Simulation summary

## Cd2AuGaSe2S2 in Cm
r2SCAN+rVV10 results
average volume per atom: 24.0 Å³/atom

## Cs$_{2}$CaF$_{4}$ in #139
EOM-CCSD results
mean F-center absorption energy (EOM-CCSD): 3.02 eV
EOM-CCSD excitation energy of the lowest F-center sub-band: 2.844 eV
F-centre absorption band splitting by equation-of-motion CCSD: 0.54 eV

## Nb$_{3}$Se$_{2}$ in #139
r2SCAN+rVV10 results
particle elongation (Gibbs–Wulff construction): 1
flatness of the equilibrium crystal shape: 5.05
Wulff area ratio A$_{hkl}$/A$_{total}$ for the dominant form: 69 %
surface energy weighted by Wulff facet area fractions: 0.564 J m⁻²
formation energy ΔE$_{f}$ for a 5 nm crystallite: -0.593 eV/atom
ECS sphericity: 0.63

## Zn$_{8}$In$_{7}$Al$_{8}$SbO$_{32}$(001) surface in #12
DFT (r2SCAN) results
surface energy σ: 1.20 J m⁻²

## LaCu$_{8}$Al$_{4}$ in #139
DFT (r2SCAN) results
net spin moment: 0.00 μB/atom

## half-Heusler LuPdBi in #216
r2SCAN+rVV10 results
ρ: 11.47 g cm⁻³
energy relative to competing phases: -137 meV atom⁻¹
energy of cohesion: 4.82 eV/atom
DOS at E$_{F}$: 0.01 per eV per atom

## NbPd$_{2}$Pt in #139
DFT (r2SCAN) results
heat of formation: -0.54 eV/atom

## Li$_{2}$B in #63
DFT (r2SCAN) results
heat of formation: -0.14 eV/atom

## hexagonal Ni2In in P63/mmc
DFT (r2SCAN) results
ρ: 9.45 g cm⁻³
energy relative to competing phases: 143 meV atom⁻¹
energy of cohesion: 3.89 eV/atom
DOS at E$_{F}$: 0.49 per eV per atom

## NbW$_{8}$(211) surface in #139
DFT (r2SCAN) results
E$_{vac}$ − E$_{F}$: 4.39 eV

## langasite-type La$_{3}$Ga$_{5}$HfO$_{14}$
hybrid DFT (HSE06) results
theoretical direct band gap: 5.59 eV
theoretical E$_{g}$ (with SOC): 5.54 eV

## Cu$_{2}$InGaTe$_{4}$(102) surface in #82
r2SCAN+rVV10 results
surface energy σ: 0.52 J m⁻²